DFT results

Crystal  System  Method  Ionization potential (IP) [eV]
Ca2PbSnO6  (010) film, about 12 Å thick (on the ordered crystal's own axes), with Se for the outermost O  HSE  7.08